Simulation summary

| crystal | symmetry | functional | remark | highest zone-center phonon [cm-1] |
|---|---|---|---|---|
| Y5InN6 | P2/m | r2SCAN | without LO-TO splitting | 581 |